formula  system  theory  remark  thermodynamic transition level ε(+3/+2) relative to the valence band maximum of amorphous InGaZnO4 [eV]
an O vacancy with added 2 H near the interface of amorphous SiO2 on amorphous InGaZnO4  6.4 Å into the amorphous InGaZnO4 from interface 1  HISS  one site in one model; a metastable level in HSE06; the passivant doesn't stay bonded at the defect; an unsure charge correction; its depth differs with its charge; the same calculation in HSE06 missed its lab check  1.91